Computed values

rutile GeO2 [P42/mnm], As on Ge's site next to interstitial H, charge +1, spin 1/2, about C1 symmetry, nucleus: O with 2 Ge at 1.87 to 1.90 Å and 1 As at 1.97 Å, 1.97 Å from the atom with the most spin by PBEsol on HSE06 geometries (remark: this charge is never the stable one) -> Fermi contact hyperfine coupling a_iso of ¹⁷O -97.3 MHz, uniaxial hyperfine constant b of the oxygen-17 nucleus (A∥ = a + 2b) -10.8 MHz, oxygen-17 quadrupole coupling constant (QCC) 7.88 MHz, net unpaired spin inside the atomic Voronoi polyhedron 0.074 electrons
alpha-Al2O3 [R-3c], C on Al's site next to Hf on Al's site, charge +2, atom: C with 3 O at 1.30 Å, part of the defect by DFT-r2SCAN -> ground-state partial charge on carbon from Bader analysis 2.30 e
Nb self-diffusion along the Σ5 (310)[001] symmetric tilt grain boundary in bcc Nb by RPBE (remark: the same calculation in r2SCAN missed its lab check) -> v_Nb migration energy, [001] direction 0.17 eV, v_Nb migration energy, [1-30] direction 0.17 eV, Nb SIA migration energy along [001] 0.02 eV
reaction Hf(CH3O)(MeCp)2(CH3)(NH3)* → Hf(CH3O)(MeCp)2(CH3)(NH2)* + H* on Hf/N-terminated HfN(100) by rev-vdW-DF2 (remark: this method missed its lab check; the barrier may be too low, as DFT didn't follow the whole path; the barrier may be far too high, as the path may not begin at the reactant's lowest pose) -> forward activation barrier from the adsorbed reactant 1.94 eV
otherwise bare Si(001)(2×1) capped by a single Ge layer, band of the rock of SiH2 bonded to two Ge (one mode per cell) at the reacting site before the step SiH2* → SiH* + H* (bridging neighbouring atoms of two dimers in one row (Ge and Ge)), simulation cell of 2.4 nm² by r2SCAN+rVV10 -> ω_harm 409 cm^-1, ω_harm (D in place of H) 319 cm^-1
Mo(110), with half a layer of O in threefold hollows (2×1), then modified (added F: 3.6 per nm²), recoil ejection of F from the surface, T = 0 K, cell area A = 1.12 nm², outward recoil ⊥ surface, outermost F bound to 3 substrate Mo atoms by DFT-r2SCAN -> mean F-Mo bond length between it and the substrate before the kick 2.24 Å, atoms-in-molecules (AIM) charge on the kicked F before the impulse -0.68 e, mean Bader charge ⟨q_Mo⟩ of its bonding partners before the recoil 0.60 e
bare Ni(111), ordered monolayer of the alkyne C10H18 (R-C≡CH → RCC* + ½ H2, R = octyl), 3.85 molecules per nm², 1 per cell by rev-vdW-DF2 (remark: not checked against measurements) -> ΔE_rxn per molecule (vs uncoated surface + gas, negative if favourable) -2.48 eV, monolayer formation energy per unit area from the uncoated surface and the gas (negative if favourable) -9.5 eV/nm², work function of the surface without the monolayer 5.37 eV
As vacancy in the interfacial region between Al2O3 and the In-terminated InAs(001) substrate, interface 1, upper (001) surface of InAs, cation-terminated, adjoining Al2O3: site 2.0 Å within InAs, bonded to 4 In by DFT-HSE06 (remark: one site in one model; one charge is only metastable; includes a wider rearrangement of the stack; the defect moves or rebonds away from this site; a charge may be bound only by the small cell; this method missed its lab check; includes rebonding) -> position of the vertical -1 → 0 level above the top of the valence band of InAs 0.42 eV, E_rel (q: -1 → 0, after the vertical transition) 0.61 eV, offset ΔQ of the potential energy minima in the configuration coordinate diagram, 0/-1 25.0 amu^½ Å
a C vacancy near the interface of SiO2 on the polar faces of 4H-SiC (model 3), 0.7 Å into the 4H-SiC from interface 2, the C face, (000-1), of 4H-SiC against SiO2, at a site bonded to 4 Si, Fermi level at the VBM of 4H-SiC, against graphite by DFT-r2SCAN (remark: one site in one model; the defect moves or rebonds away from this site; not converged with the cell's size; not checked against measurements) -> formation energy of the +2 charge state 0.87 eV
SiH(SiH3)F-SiH3 + H2O2 + F⁻ in water, oxidation at the Si-Si bond (cluster model of silicon), stepwise oxidation by 1 molar preassociated etchant with 3 added explicit waters by DLPNO-CCSD(T)/CBS//B3LYP-D4 plus ωB97M-V/SMD solvation (remark: this method missed its lab check) -> reactant-complex free energy at 25 °C, referenced to the free reactants 19.5 kJ/mol, ΔG of the adduct intermediate with respect to the separate reactants at 25 °C 25.1 kJ/mol, relative Gibbs energy of TS2 at 25 °C (forming Si–O, breaking Si–Si and O–O, 3 H transfers, separated reactants = 0) 43.4 kJ/mol, relative free energy of the product complex (PC) at 25 °C, with the sum of the isolated reactants set to zero -540.6 kJ/mol
MgO [Fm-3m], B on Mg's site next to Ti on Mg's site, charge +1, spin 1, about C1 symmetry, nucleus: O with 1 B at 1.39 Å, 3 Mg at 2.11 to 2.26 Å and 1 Ti at 2.25 Å, 2.25 Å from the atom with the most spin by DD-PBE0 on HSE06 geometries -> Fermi contact hyperfine coupling a_iso of ¹⁷O -2.04 MHz, uniaxial hyperfine constant b of the oxygen-17 nucleus (A∥ = a + 2b) 0.71 MHz, oxygen-17 quadrupole coupling constant (QCC) -3.86 MHz, net unpaired spin inside the atomic Voronoi polyhedron 0.050 electrons
Al/Ta co-doped tetragonal Hf0.5Zr0.5O2 (P42/nmc) with 6.25% Al and 6.25% Ta on the cation sites, coherent with the (001) plane of the polar phase at -2% biaxial strain, in its own most stable orientation, one SQS supercell (Hf14Zr14Al2Ta2O64) by DFT (LDA) (remark: the same calculation in r2SCAN+rVV10 missed its lab check; the tetragonal cell is distorted, and is tetragonal only on average) -> total energy relative to the ferroelectric orthorhombic (Pca2_1) film 12.7 meV per formula unit
the gas-phase ligand exchange VCl4 + AlI3 → VCl3I + AlClI2 by r2SCAN-D4//ωB97X-D3(BJ) (remark: not checked against measurements) -> ΔH_rxn at 298 K -10.0 kJ/mol
silicon cluster SiH2(SiH3)-H: Si-H cleavage by acid hydrolysis with aqueous H3O⁺, microsolvated by 3 additional H2O, c(etchant) = 1 mol/L, direct path without an adduct by r2SCAN-D4/SMD//B3LYP-D4 (remark: this method missed its lab check; probably too high, as the hydronium must stay beside the bond) -> Gibbs energy of activation at 25 °C taken as the largest increase from the reactants or any preceding minimum 119.5 kJ/mol, log10(k_Eyring/s⁻¹) per bond at 25 °C with 1 mol/L etchant -8.1
Ni(iPr-amd)2* → Ni(CH3CH(CH3)NC(CH3)NC(CH3)CH3)(iPr-amd)* + H* on Al/Ni-terminated NiAl(110) with 3.0 C2H5 per nm² preadsorbed, 1.64 nm² cell, iPr-amd: N,N'-diisopropylacetamidinate by rev-vdW-DF2 -> d(C–H) at the transition state for the bond being cleaved 1.86 Å, ν‡ (magnitude of the imaginary frequency, fixed slab) 280 cm^-1, net atomic Bader charges summed over the adsorbate in the transition state 0.15 e, ΔZPE‡ (forward) -0.18 eV
InSb (space group F-43m) doped with 2.3×10²⁰ cm⁻³ Si occupying 1.56% of the Sb sublattice, ordered neutral dopants, r2SCAN+rVV10 lattice parameters of the pristine host, spin-orbit coupling neglected by TASK on r2SCAN geometries (remark: not checked against measurements) -> hole Fermi energy Ev − EF of the undoped host at equal hole density in the rigid-band approximation 0.134 eV, DOS(EF) of the pristine host under equivalent rigid-band hole doping 2.6e+21 per eV per cm³
wurtzite aluminum nitride [P63mc], Mg_Al–Zr_Al pair, charge +1, spin 1/2, about Cs symmetry, nucleus: N with 3 Al at 1.91 Å and 1 Mg at 2.18 Å, with the most spin by DD-PBE0 on HSE06 geometries -> a_iso(¹⁴N) 16.4 MHz, ¹⁴N anisotropic hyperfine constant b (A∥ = a + 2b) 30.9 MHz, CQ(¹⁴N) 5.14 MHz, net unpaired spin inside the atomic Voronoi polyhedron 0.649 electrons
Ge-H cleavage, GeH2(GeH3)-H cluster for Ge, water assisted by H3PO4, aqueous, microsolvated by 3 additional H2O, c(etchant) = 1 mol/L, direct path without an adduct by LC-ωPBE-D3(BJ)/SMD//B3LYP-D4 (remark: this method missed its lab check; the change with temperature is unreliable; ωB97M-V's barriers for Ge and SiGe are far above those from measured etch rates) -> log10(k_Eyring/s⁻¹) per bond at 80 °C with 1 mol/L etchant -11.5, log10(k_Eyring/s⁻¹) per bond at 160 °C with 1 mol/L etchant -8.7
V monomer on Cu(100) by transition-state theory on RPBE with r2SCAN+rVV10's prefactor (remark: the same calculation in r2SCAN+rVV10 missed its lab check on barriers) -> Γ_hop per path in the easiest direction at 25 °C 75000 s⁻¹, Γ_hop per path in the easiest direction at 100 °C 2.6e+06 s⁻¹, Γ_hop per path in the easiest direction at 250 °C 1.4e+08 s⁻¹, Γ_hop per path in the easiest direction at 400 °C 1.4e+09 s⁻¹
(0001) surface of β-Si3N4 bearing 6.0 NH2 and 6.0 NH per square nanometer, band of the symmetric N-H stretch of hydrogen-bonded NH2 bonded to Si (one mode per cell) at the reacting site after the step N-H* + Si(nPr)(OMe)3 → N-Si(nPr)(OMe)2* + MeOH, simulation cell of 1.5 nm² by rev-vdW-DF2 (remark: such values missed their lab check in r2SCAN+rVV10; the product may have lower forms) -> ω_harm 3363 cm^-1
gaseous AuMe2(PMe3), name: dimethyl(trimethylphosphine)gold by binary-encounter-Bethe (BEB) theory on G0W0 levels//ωB97X-D3(BJ) (remark: not checked against measurements) -> electron-impact TICS at 8 eV 0.328 Å², electron-impact TICS at 10 eV 1.02 Å², electron-impact TICS at 12 eV 2.43 Å², electron-impact TICS at 15 eV 5.67 Å², electron-impact TICS at 20 eV 12.1 Å², electron-impact TICS at 30 eV 20.8 Å²
baddeleyite-type hafnium oxide, Ca_Hf–Va_O pair, +1 charge state, spin-1/2, at the O site with 3 Hf neighbors at an average distance of 2.08 Å, near-C1 symmetry by DD-PBE0 on HSE06 geometries (remark: this charge is never the stable one) -> combined contribution of all calcium atoms to the net spin magnetisation 0.00 electrons, combined contribution of all hafnium atoms to the net spin magnetisation -0.03 electrons, combined contribution of all oxygen atoms to the net spin magnetisation 1.03 electrons
gas-phase ion-pair formation e⁻ + Co(acac)(C4H6) → Co(acac)⁻ + 1,3-C4H6⁺ + e⁻, acac: acetylacetonato, ligand: butadiene by ωB97M-V//ωB97X-D3(BJ) (remark: not checked against measurements; spin-contaminated) -> 0 K thermochemical threshold energy 10.33 eV
CH3CH* dissociation into CH3* and CH* on the Co/Si-terminated CoSi2(110) surface by r2SCAN+rVV10//rev-vdW-DF2 (remark: the same calculation in rev-vdW-DF2 missed its lab check) -> forward activation barrier from the adsorbed reactant 2.18 eV
4H-silicon carbide, Mg_Si–F_i pair, 4H polytype, charge +1, spin 1, on the quasi-cubic site of Si, about Cs symmetry, nucleus: Si with 4 C at 1.85 to 1.95 Å and 1 Mg at 2.58 Å, 1.87 Å from the atom with the most spin, mean of 2 alike by DFT-HSE06 (remark: the isotropic part lacks core polarization) -> smallest-magnitude principal value of the ²⁹Si hyperfine tensor 12.6 MHz, ²⁹Si principal hyperfine coupling constant (intermediate in magnitude) 14.1 MHz, ²⁹Si A-tensor eigenvalue of greatest magnitude 14.7 MHz
surface step CH2CH* + O* → C2H2* + OH* on the (100) face of iridium by harmonic transition-state theory on RPBE//rev-vdW-DF2 -> lg(kf/s⁻¹) at 200 °C, site-normalised, unit coverages 3.5, lg(kf/s⁻¹) at 300 °C, site-normalised, unit coverages 5.2, lg(kf/s⁻¹) at 400 °C, site-normalised, unit coverages 6.4, base-10 logarithm of the per-site reverse rate constant in s⁻¹ at 300 °C and unit coverages -1.1
zincblende gallium phosphide [F-43m], Cd_Ga–Mg_Ga pair, charge -1, spin 1/2, about Cs symmetry, nucleus: P with 4 Ga at 2.36 to 2.37 Å, 7.72 Å from the atom with the most spin by PBEsol on HSE06 geometries -> net unpaired spin inside the atomic Voronoi polyhedron 0.030 electrons
aqueous cleavage of the Si-O bond of Si(OH)2-O in the ring Si(OH)2O(SiH2O)3 (a cluster model of SiO2) by HF with HCl, associative route in 1 M pre-associated etchant with 3 extra explicit solvent waters, an alternative to the lowest-lying route located by PBE0-D3(BJ)/SMD//B3LYP-D4 (remark: this method missed its lab check) -> Gibbs energy of activation at 25 °C taken as the largest increase from the reactants or any preceding minimum 62.6 kJ/mol
a-In–Ga–Zn–O with cation ratio In:Ga:Zn = 1:3:6, O atom (neighbours Ga at 1.83 Å (which has 4 O), Ga at 1.85 Å (4 O), Zn at 2.36 Å (5 O)), pristine, quenched model 5, 1 eV broadening, energies calibrated against the measured ZnO peak by r2SCAN with half a core hole (remark: such values missed their lab check; a learned potential made the glass) -> rising-edge energy at 0.25 Mb in the O K-edge absorption spectrum 532.04 eV, centre of gravity of the oxygen K-edge X-ray absorption spectrum over 528–548 eV 538.59 eV, location of the 1st of 4 maxima in the O K-edge absorption cross-section 535.2 eV, O K-edge absorption peak energy (2nd of 4 peaks) 536.4 eV, O K-edge XAS peak energy E_peak (3rd of 4) 541.2 eV, photon energy of the 4th of 4 absorption maxima at the oxygen K edge 544.5 eV
amorphous-phase La2Si2O7, reaction La-O + CH3OH → La-OCH3 + H-O of one molecule with one La-O bond, at a representative 2.64 Å La–O bond, with the attacked La coordinated by 8 O, and the leaving O by 1 Si and 3 La at 94°, 98° and 113° to that bond by r2SCAN on r2SCAN+rVV10 geometries (remark: not checked against measurements; a learned potential made the glass; other bonds change too; the search is unsure in glasses with a metal) -> energy of the unreacted molecule adjacent to the bond vs. the isolated molecule and guest-free glass 1.19 eV
a-InGaZnO4 (cooling rate 3 K/ps), O atom (bonded to 1 In and 2 Ga; 2.58 Å from the defect) at an O vacancy with one H 2.9 Å away (charge -1; as H on metal; the missing O was bonded to 3 In; the metals nearest to the vacant site are In at 1.9 Å, In at 1.9 Å, In at 2.0 Å, Zn at 2.9 Å and Ga at 3.5 Å) by HSE06 on r2SCAN geometries (remark: such values missed their lab check; a learned potential made the glass; metals trap two of the electrons, and in HSE06 such forms are almost never as stable as charge +1; includes a lasting rearrangement of the glass) -> ¹⁷O C_Q 6.34 MHz
amorphous In-Zn-O with In:Zn = 1:5, Zn atom (bonded to 4 O; 3.24 Å from the defect) at an O vacancy holding one H (charge +1; as H on metal; the missing O was bonded to 4 Zn; nearest metals Zn at 1.9 Å, Zn at 2.0 Å, Zn at 2.0 Å, Zn at 2.6 Å and In at 3.0 Å) by DFT-r2SCAN (remark: not checked against measurements; a learned potential made the glass; without the cell's charged background, about 0.2 eV higher per unit of positive charge; with the core hole its sign may differ) -> initial-state Zn 1s binding energy relative to the average for zinc in the defect-free film 0.10 eV, initial-state Zn 1s core-level binding energy shift relative to the same atom in the defect-free structure -0.03 eV